tetragonal zirconium cobalt antimonide (ZrCo2Sb2) [I4/mmm] by HSE -> magnetic moment 0.36 μB/atom
rhombohedral copper aluminum gallium oxide (Cu2Al3GaO8) [R-3m] by r²SCAN -> magnetic moment 0.14 μB/atom
cubic nickel tantalum fluoride (NiTaF6) [Fm-3m] by vdW-DF-cx -> magnetic moment 0.18 μB/atom
HgMn4S2Te3 [R3m] by HSE (remark: not the ground state) -> magnetic moment 2.00 μB/atom
monoclinic intermetallic Co2Fe3 [C2/m], under biaxial strain of +1.2% in the (001) plane by DFT-LDA -> magnetic moment 2.32 μB/atom
NbMoSe2Te2 [P3m1] by HSE -> magnetic moment 0.15 μB/atom
Na2MnGeS4 [I-4] by GGA-PBEsol -> magnetic moment 0.00 μB/atom
FeGa2Te4 [P-42m], -3.6% uniaxial strain along [001] by WC (remark: not the ground state) -> magnetic moment 0.56 μB/atom